Simulation summary

When the gas-phase dissociative electron attachment e⁻ + Al(OMe)3 → Al(OMe)2⁻ + OCH3 is calculated with ωB97M-V//ωB97X-D3(BJ) (remark: not checked against measurements), the thermochemical threshold at 0 K is 3.34 eV. We ran HSE06 hybrid DFT on interstitial H in h-BN in P63/mmc (at the measured lattice, charge 0, spin 1/2, about C3v symmetry, nucleus: B with 1 H at 1.37 Å and 3 N at 1.48 Å, 1.37 Å from the atom with the most spin) (remark: this charge is never the stable one; in a test radical the isotropic part was over 25% off the all-electron value) and found that its principal ¹¹B hyperfine coupling constant of smallest magnitude is -10.4 MHz, its ¹¹B principal hyperfine component A_2 (intermediate in magnitude) is -37.0 MHz, its ¹¹B principal hyperfine component A_zz (largest in magnitude) is -37.0 MHz and its core-polarization contribution to the ¹¹B isotropic hyperfine coupling constant is -5.97 MHz. When S on the Si site at the coincidence interface between tetragonal MoSi2(110) and Ti-terminated TiN(111) (interfacial solute density of one atom per 0.71 nm², 4:9 surface cells in coincidence at 0.1°, TiN side strained by 0.9% and 0.6%) is calculated with DFT (PBEsol) (remark: not checked against measurements; an idealized interface, with no sites tried inside the TiN), the segregation energy at the most stable site, relative to a substitutional site in bulk MoSi2 (negative = favorable segregation) is -1.30 eV. When bond scission in CH3N(CH2)NH2* to give CH3NCH2* and NH2* on a β-Mo2N(001) slab terminated by Mo and N atoms is calculated with optB88-vdW//rev-vdW-DF2 (remark: the same calculation in rev-vdW-DF2 missed its lab check), the transition-state energy relative to the adsorbed reactant is 0.27 eV. We ran r2SCAN+rVV10 on a surface Si atom (bonded to 3 Co and 2 Si, and to O of the adsorbate; level with the adsorbate-free surface's top heavy atom) beside reacted HCOOH (split into OH (on Si) and CHO (on Co and Si)) on clean CoSi2(111) surface with Si–Co–Si trilayer termination (coverage 0.91 × 10¹⁴ cm⁻²) (remark: other products may be lower) and found that its shortest Si–Co bond length is 2.27 Å, its longest Si–Co bond length is 2.31 Å, its smallest bond length d(Si–Si) is 2.56 Å, its longest Si–Si bond length is 2.61 Å and its Si(surface)-O(adsorbate) bond distance is 1.66 Å. We ran r2SCAN meta-GGA on Pca2₁ ZrO2 with 6.25% Y on cation sites and compensating vacancies on 1.56% of O sites, dopants filling adjacent cation planes perpendicular to the b axis in turn (zero stress, Zr30Y2O63 supercell, homogeneous polarization switching via the tetragonal phase) (remark: the same calculation in r2SCAN+rVV10 missed its lab check; real films switch at far lower fields) and found that its intrinsic coercive field from max. dE/dP along the path, forward switching is 7.8 MV/cm and its homogeneous-switching coercive field from the path's steepest slope, backward is 5.7 MV/cm. We ran optB86b-vdW on r2SCAN geometries on a substitutional Cu impurity at the C site in ZrC in No. 225 (rich conditions defined by equilibrium with the elemental solids or by vacancy formation energies falling to zero, other intermetallic or compound phases disregarded) (remark: not checked against measurements) and found that its solution energy of Cu under Zr-rich conditions, relative to bulk Cu is 1.71 eV and its solution energy of Cu under C-rich conditions, relative to bulk Cu is 2.89 eV. When an H atom (of a hydroxyl; nearest O at 0.971 and 2.00 Å; its O has Ga at 1.94 Å (which has 5 O)) at interstitial H (charge -1; as a hydroxyl; nearest metals Ga at 2.6 Å, Ga at 2.6 Å, Ga at 2.8 Å, Ga at 2.9 Å and Ga at 3.1 Å) in Ga2O3 (amorphous) is calculated with r2SCAN meta-GGA (remark: such values missed their lab check, which had only other elements; a learned potential made the glass; metals trap two of the electrons, and in HSE06 such forms are almost never as stable as charge +1; includes a lasting rearrangement of the glass), the ²H C_Q is 0.276 MHz and the asymmetry parameter η of the electric field gradient tensor is 0.05. When the surface reaction O2* → 2 O* over the Al-terminated (110) plane of Al3Ta is calculated with harmonic transition-state theory on RPBE//rev-vdW-DF2 (remark: it probably has a faster way to split; no saddle, as the path falls straight to the products; a reactant or product has no intact minimum), the base-10 logarithm of the per-site reverse rate constant in s⁻¹ at 300 °C and unit coverages is -27.3. We ran CCSD(T)//ωB97X-D3(BJ) on the EI fragmentation ZnCl(NH2) + e⁻ → [NH2]⁺ + ZnCl + 2e⁻ (gas phase) (remark: not checked against measurements) and found that its thermochemical threshold at 0 K is 14.76 eV. We ran detailed balance with unit sticking on r2SCAN+rVV10//rev-vdW-DF2 on SiCl3F adsorbed on Co/Si-terminated CoSi(100) (remark: the same calculation in rev-vdW-DF2 missed its lab check on binding energies; the slab's lower magnetic state isn't used) and found that its log10 k_des (s⁻¹) at 200 °C is 9.6, its log10 k_des (s⁻¹) at 300 °C is 10.7 and its log10 k_des (s⁻¹) at 400 °C is 11.4. We ran DD-r2SCAN on a F interstitial defect next to a substitutional Li impurity at the Ga site in GaN (most favourable atomic arrangement for each defect charge) (remark: the pair may not be bound; not checked against measurements) and found that its relaxation volume at charge -3, Fermi level at the top of the valence band is 11.8 Å³, its relaxation volume for q = -3, E_F at the CBM is -6.3 Å³, its slope of defect formation energy vs. (001) biaxial tensile strain, charge state -3, Fermi level at VBM is -145 meV/%, its strain derivative of the defect formation energy for uniaxial stress along [100] (tensile strain positive), charge state -3, E_F at the VBM, minimum over defect orientations is -57 meV/% and its upper limit over orientations of the formation energy vs. tensile strain slope, uniaxial stress along [100], charge -3, Fermi energy at the valence band edge is -45 meV/%. We ran r2SCAN meta-GGA on GeTe in R3m (polar rhombohedral structure, in tension along [10-10], other stresses relaxed) (remark: past the peak, where the crystal may have given way) and found that its tensile stress (true) at 2.5% extension is 1.04 GPa. When oxygen vacancy in amorphous In–Ga–Zn–O (In:Ga:Zn = 3:1:2) (mean over sites, Fermi level at the conduction band minimum, against ½O2) is calculated with HSE06 hybrid DFT (remark: a learned potential made the glass; not checked against measurements), the energy required to form the defect in charge state +2 is 2.59 eV. We ran r2SCAN+rVV10 on TiCl4 adsorbed on a full inhibitor layer of butanethiol (bound by BuSH + OH* → C4H9S* + H2O; 2.7 per nm²), less one molecule per cell, on a-TiO2 with a surface OH coverage of 4.1 per nm² (simulation cell cross-section 1.46 nm²) (remark: one patch of a glass that a learned potential made) and found that its shortest distance from the molecule's Ti to an inhibitor's S is 2.63 Å, its minimum Cl(molecule)–Ti(surface) distance is 2.50 Å, its minimum Ti(molecule)–O(surface) distance is 2.08 Å, its precursor Ti height above the top non-hydrogen atom of the undisturbed layer is -1.5 Å and its net Bader charge on the adsorbed molecule is -0.15 e. When Pca2_1 HfO2:(La,Sc) with 6.25% La and 6.25% Sc on the cation sublattice and 3.12% charge-compensating V_O on the O sublattice (0 GPa, Hf28La2Sc2O62 quasirandom supercell, single configuration) is calculated with r2SCAN+rVV10 (remark: not checked against measurements), the unit-cell dimension a is 5.249 Å, the cell parameter b is 5.035 Å and the lattice parameter c is 5.094 Å. We ran scalar-relativistic r2SCAN on an isolated pair of neutral He and As atoms (lowest electronic state found, classical scattering by the repulsive part of the potential, As striking He at rest, by laboratory energy) (remark: not checked against measurements) and found that its stopping cross section due to elastic nuclear collisions at 1972 eV is 260 eV Å², its stopping cross section due to elastic nuclear collisions at 5915 eV is 375 eV Å², its stopping cross section due to elastic nuclear collisions at 19718 eV is 468 eV Å² and its stopping cross section due to elastic nuclear collisions at 59155 eV is 508 eV Å². We ran HSE06 hybrid DFT on a Zn-on-Ga antisite next to a substitutional Si impurity at the Ga site in InGaZnO4 in No. 10 (cation-ordered structure, lowest-energy configuration for each charge state) (remark: the supercell may bias an open shell's anisotropy; not checked against measurements) and found that its formation energy change ΔE_form at the VBM for defect charge +1 and a -1.5% hydrostatic change in cell volume is 54 meV, its formation energy change ΔE_form at the VBM for defect charge +1 and a +1.5% hydrostatic change in cell volume is -62 meV, its change in defect formation energy at -2% biaxial strain in the (001) plane for charge state +1, with the Fermi level at the VBM is -237 meV, its change in defect formation energy at +2% biaxial strain in the (001) plane for charge state +1, with the Fermi level at the VBM is 202 meV, its formation energy change ΔE_form at the VBM for defect charge +1 (uniaxial stress ∥ [100], -1% strain) is -44 meV and its formation energy change ΔE_form at the VBM for defect charge +1 (uniaxial stress ∥ [100], +1% strain) is 42 meV. We ran HSE06 hybrid DFT on ZrO2 (polar orthorhombic, No. 29) doped with Ge and Ti on 3.12% and 3.12% of the cation sites respectively (at zero stress, single quasirandom Zr30GeTiO64 supercell without domain walls, tensor axes: 1 long axis, 3 along P (P = 0 in fluorite)) (remark: not checked against measurements) and found that its C11 is 274 GPa, its C22 is 382 GPa, its C33 is 388 GPa, its C23 is 127 GPa, its C13 is 77 GPa and its C12 is 102 GPa. We ran LAK ΔSCF on r2SCAN geometries on an In atom (with a share of the trapped electrons; neighbours O at 2.15, 2.16, 2.16, 2.33 and 2.37 Å; nearest metal Zn at 2.76 Å; 2.1 Å from the defect) at an O vacancy (charge 0; the missing O was bonded to 2 In and 2 Zn; nearest metals Zn at 1.7 Å, In at 1.8 Å, In at 2.1 Å, Zn at 2.9 Å and Zn at 3.5 Å) in amorphous ternary oxide containing indium and zinc in a mole ratio of 1 to 2 (remark: not checked against measurements; a learned potential made the glass; it may ionize in a larger cell) and found that its ΔBE(In 3d) relative to the In mean in the defect-free film is -0.24 eV. We ran r2SCAN meta-GGA on H at the Rh/TiN coincidence phase boundary with (111) planes facing each other and Ti-terminated TiN (interfacial solute density of one atom per 1.00 nm², 16:13 surface cells in coincidence at 13.9°, TiN side strained by -0.4% and -0.4%) (remark: not checked against measurements; an idealized interface, with no sites tried inside the TiN; the conductor would break within itself first) and found that its bulk-to-free-surface segregation energy of an interstitial solute, bulk Rh to TiN fracture surface (negative ⇒ segregation favoured) is -1.62 eV. We ran LAK on r2SCAN geometries on an H atom (neighbours In at 1.92 Å (which has 6 O), In at 1.98 Å (5 O); nearest O at 2.46 and 2.51 Å) at interstitial H (charge -1; as H on metal; nearest metals In at 1.9 Å, In at 2.0 Å, Ga at 2.8 Å, Ga at 3.0 Å and In at 3.3 Å) in amorphous multicomponent oxide with In, Ga and Zn cations in a mole ratio of 2:2:1 (remark: such values missed their lab check, which had only other elements; a learned potential made the glass; usually not the lowest form at this charge) and found that its ²H C_Q is -0.033 MHz and its asymmetry parameter η of the electric field gradient tensor is 0.84. When gaseous ZnEt(OSiMe3)⁻ (doublet, anion of: ethyl(trimethylsiloxo)zinc) is calculated with ωB97X-D3(BJ) (remark: the ion is at best metastable), the zero-point energy is 4.845 eV. When OH-terminated a-SiO2 with 2.8 HCl/nm² adsorbed (rearranged structure) (1.45 nm^2 surface supercell) is calculated with r2SCAN+rVV10 (remark: a rebuilt layer, which a real surface needn't reach; one patch of a glass that a learned potential made), the mean Bader charge before modification of surface O bonded to 1 H of the added atoms is -1.69 e, the q_O from Bader analysis, averaged over surface O with 1 bonded added H, after modification is -1.49 e, the pre-modification average O–Si back-bond distance (bonds that remain unbroken) at surface O sites that bind 1 added H is 1.637 Å and the final mean length of surviving O–Si back bonds at surface O coordinated by 1 added H is 1.614 Å. When Al(CH3CH(CH2)CH3)I2 adsorbed on Al-terminated γ-TiAl(110) is calculated with optB88-vdW//rev-vdW-DF2 (remark: the same calculation in rev-vdW-DF2 missed its lab check on binding energies; some starts fell apart, so it may be short-lived), the Gibbs adsorption energy within the harmonic approximation at 200 °C and 10 Pa is -0.57 eV, the Gibbs adsorption energy within the harmonic approximation at 300 °C and 10 Pa is -0.28 eV and the Gibbs adsorption energy within the harmonic approximation at 400 °C and 10 Pa is 0.00 eV. We ran r2SCAN with spin–orbit coupling on C15 LuRh2 (relaxed using the r2SCAN functional) and found that its ballistic conductance per unit area across the (001) plane is 0.480 ×10¹⁵ S/m², its ballistic conductance per unit area across the (110) plane is 0.479 ×10¹⁵ S/m² and its ballistic conductance per unit area across the (111) plane is 0.466 ×10¹⁵ S/m². We ran rev-vdW-DF2//r2SCAN+rVV10 on SiMe4 adsorbed on bare monoclinic HfO2(-111) (adsorbed without dissociation, 0.76/nm²) (remark: not checked against measurements) and found that its energy of adsorption, negative when adsorption is favorable is -0.51 eV. When the reaction CO* → C* + O* on Si-terminated tetragonal WSi2(112) is calculated with rev-vdW-DF2 (remark: not checked against measurements; the surface itself rearranges), the energy change of the surface reaction, each species adsorbed on its own is -0.71 eV. We ran r2SCAN+rVV10 on a single Cu adatom on Cu(111) under 3% of biaxial compression and found that its nearest-neighbor Cu distance at the saddle point of the minimum-barrier hop is 2.30 Å, its adatom z coordinate at the saddle point of the easiest hop, with the clean surface's topmost atom at z = 0 is 1.82 Å, its Bader charge at the saddle point of the lowest-barrier hop is 0.09 e and its magnitude of the adatom's Hirshfeld spin moment at the transition state of the lowest-barrier hop is 0.00 Bohr magnetons. When an O atom (bonded to 1 In and 3 Zn; 2.93 Å from the defect) at an O vacancy (charge 0; the missing O was bonded to 2 In and 2 Zn; nearest metals In at 1.8 Å, In at 2.2 Å, Zn at 2.4 Å, Zn at 3.0 Å and Zn at 3.4 Å) in amorphous multicomponent oxide with In, Ga and Zn cations in a mole ratio of 1:1:4 is calculated with r2SCAN meta-GGA (remark: not checked against measurements; a learned potential made the glass; it may ionize in a larger cell; with the core hole its sign may differ), the initial-state O 1s core-level binding energy shift relative to the O average in the defect-free film is 0.14 eV and the initial-state ΔBE(O 1s) vs. the same atom without the defect is 0.17 eV. We ran transition-state theory with Eckart tunneling on r2SCAN-D4//ωB97X-D3(BJ) on the gas-phase protolysis CoCp(CO)2 + HI → CoI(CO)2 + CpH (remark: the same calculation in ωB97M-V missed its lab check on rates; needs a change of spin, so may be far slower) and found that its decadic logarithm of the infinite-pressure rate coefficient in cm³ s⁻¹ molecule⁻¹ for the triplet route at 100 °C is -25.1, its decadic logarithm of the infinite-pressure rate coefficient in cm³ s⁻¹ molecule⁻¹ for the triplet route at 200 °C is -22.4, its decadic logarithm of the infinite-pressure rate coefficient in cm³ s⁻¹ molecule⁻¹ for the triplet route at 300 °C is -20.6 and its decadic logarithm of the infinite-pressure rate coefficient in cm³ s⁻¹ molecule⁻¹ for the triplet route at 400 °C is -19.3. When an M-phase (P21/c) Hf0.5Zr0.5O2 (010) film with 5 layers of metal ions and vacuum on both sides (alternating Hf/Zr atomic layers, clean surfaces) is calculated with HSE06 on r2SCAN+rVV10 geometries (remark: not checked against measurements; it may have no barrier to the lower form; only metastable; the k-mesh can miss a band edge), the IE (higher-E_vac face) is 8.52 eV, the surface ionization potential on the side where the vacuum level lies lower is 8.35 eV, the electron affinity referenced to the higher of the slab's two vacuum levels is 3.69 eV, the electron affinity E_ea of the termination with the lower vacuum energy is 3.52 eV and the calculated VBM–CBM gap (counting any surface states) is 4.83 eV.